DFT results

BiAlPt2Hf2 (I-42d, #122) by r²SCAN => m* of holes parallel to the (001) plane 0.97 m0, hole mass parallel to the c-axis 0.98 m0
trigonal Cs<sub>3</sub>SrMn<sub>2</sub>Cl<sub>9</sub> (P-3m1) by HSE06 => calculated band-gap energy 5.8 eV
ThTl2I2Br4 (C2/m, #12) by r2SCAN+rVV10 => iodine electric field gradient (V<sub>zz</sub>) 5.23 ×10²¹ V/m², EFG asymmetry parameter η at the I site 0.34, absolute value of the nuclear quadrupole coupling constant of iodine 87.0 MHz, highest I NQR frequency 25.5 MHz, bromine electric field gradient (V<sub>zz</sub>) 2.38 ×10²¹ V/m², EFG asymmetry parameter η at the Br site 0.57
triclinic C<sub>10</sub>H<sub>8</sub>N<sub>2</sub>O<sub>7</sub>P<sub>2</sub>Sn<sub>3</sub> (P-1) by r2SCAN+rVV10 => heat of formation -0.7 eV atom⁻¹
orthorhombic Sc<sub>2</sub>TiPd<sub>5</sub> (Pbam) by r²SCAN => average Bader volume per Sc atom 10.1 Å^3, average Bader volume per Ti atom 10.0 Å^3, average Bader volume per Pd atom 19.9 Å^3
cubic perovskite RbZnF3 (Pm-3m) by HSE06 => calculated minimum vertical gap between the valence and conduction bands 7.69 eV, calculated band gap with SOC 6.35 eV
monoclinic Fr<sub>2</sub>TcF<sub>7</sub> (C2/c) by HSE06 => calculated minimum vertical gap between the valence and conduction bands 3.89 eV
hexagonal SrIn<sub>6</sub>Sn<sub>4</sub> (P-6m2) by r²SCAN => plasma energy 4.38 eV, root mean square (RMS) electron velocity on the Fermi surface 6.64 ×10⁵ m/s, ρ<sub>0</sub> × λ 19.0 ×10⁻¹⁶ Ω m², minimum plasma frequency 4.11 eV, ω<sub>p</sub>,max 4.87 eV, ρλ along the most favorable axis 15.5 ×10⁻¹⁶ Ω m²
tetragonal Co<sub>2</sub>AlGe (P4/mmm) by r²SCAN => Fermi-level density of states 0.29 per eV per atom
tetragonal SrCaAu (I4mm) by r²SCAN => volume-normalized absorption cross section of a small nanosphere in water (400–700 nm) 56 μm²/μm³, volume-normalized absorption cross section of a small nanosphere in water (700–1350 nm) 7.1 μm²/μm³
AuBe5-type UPt<sub>5</sub> by r²SCAN => mean atomic volume 17 Å3/atom
monoclinic Ba<sub>3</sub>Au<sub>4</sub>Zn<sub>2</sub> (C2/m) by r²SCAN => Im ε<sub>inter</sub> at ħω = 0.5 eV 42, Im ε<sub>inter</sub> at ħω = 0.75 eV 19, Im ε<sub>inter</sub> at ħω = 1 eV 20, Im ε<sub>inter</sub> at ħω = 1.25 eV 19, Im ε<sub>inter</sub> at ħω = 1.5 eV 16, Im ε<sub>inter</sub> at ħω = 2 eV 11